Calculated properties

[r²SCAN] (0 0 1)-oriented orthorhombic MnCoSi surface [#62], terminated by Mn over Si: surface energy = 2.34 J/m²